{"compound": "MgRhPd14", "space_group": "Amm2", "method": "r²SCAN", "product of resistivity and electron mean free path along the least favourable axis [×10⁻¹⁶ Ω m²]": 13.8, "transport spin polarization P_t [%]": 25}
{"compound": "Y4IrSeS2", "space_group": "P2/m", "method": "r²SCAN", "product of resistivity and electron mean free path along the least favourable axis [×10⁻¹⁶ Ω m²]": 21.6}
{"compound": "Ti5B2Te", "space_group": "I4/mcm, tetragonal", "method": "r²SCAN", "product of resistivity and electron mean free path along the least favourable axis [×10⁻¹⁶ Ω m²]": 17.7, "transport spin polarization P_t [%]": 16}
{"compound": "MgIn4SnS8", "space_group": "R3m, rhombohedral", "method": "r²SCAN", "product of resistivity and electron mean free path along the least favourable axis [×10⁻¹⁶ Ω m²]": 92.2}
{"compound": "VW", "space_group": "Cmmm", "method": "r²SCAN", "product of resistivity and electron mean free path along the least favourable axis [×10⁻¹⁶ Ω m²]": 6.16}
{"compound": "CaPtAu", "space_group": "Imma", "method": "r²SCAN", "product of resistivity and electron mean free path along the least favourable axis [×10⁻¹⁶ Ω m²]": 24.1}
{"compound": "Hf6IrIn2", "space_group": "P-62m, hexagonal", "method": "r²SCAN", "product of resistivity and electron mean free path along the least favourable axis [×10⁻¹⁶ Ω m²]": 36.3}
{"compound": "La2Pt3Ga5", "space_group": "Ibam, orthorhombic", "method": "r²SCAN", "product of resistivity and electron mean free path along the least favourable axis [×10⁻¹⁶ Ω m²]": 32.7}
{"compound": "FeNi6Cu", "space_group": "P4/mmm, tetragonal", "method": "r²SCAN", "product of resistivity and electron mean free path along the least favourable axis [×10⁻¹⁶ Ω m²]": 8.76, "transport spin polarization P_t [%]": 62}
{"compound": "Fe3IrP2", "space_group": "Pmc2_1, orthorhombic", "method": "r²SCAN", "product of resistivity and electron mean free path along the least favourable axis [×10⁻¹⁶ Ω m²]": 122}
{"compound": "CrMnCo2", "space_group": "I4/mmm, tetragonal", "method": "r²SCAN", "product of resistivity and electron mean free path along the least favourable axis [×10⁻¹⁶ Ω m²]": 54.3}
{"compound": "TaNbRhCu", "space_group": "Pmmm, orthorhombic", "method": "r²SCAN", "product of resistivity and electron mean free path along the least favourable axis [×10⁻¹⁶ Ω m²]": 8.06}
{"compound": "LaAg2GaSn", "space_group": "P4/nmm, tetragonal", "method": "r²SCAN", "product of resistivity and electron mean free path along the least favourable axis [×10⁻¹⁶ Ω m²]": 24.8}
{"compound": "Zr2MoIn", "space_group": "P4/mmm, tetragonal", "method": "r²SCAN", "product of resistivity and electron mean free path along the least favourable axis [×10⁻¹⁶ Ω m²]": 21.8}
{"compound": "Ca3Pt2Si4", "space_group": "C2/m, monoclinic", "method": "r²SCAN", "product of resistivity and electron mean free path along the least favourable axis [×10⁻¹⁶ Ω m²]": 116}
{"compound": "La6O5N", "space_group": "C2/m, monoclinic", "method": "r²SCAN", "product of resistivity and electron mean free path along the least favourable axis [×10⁻¹⁶ Ω m²]": 12.0}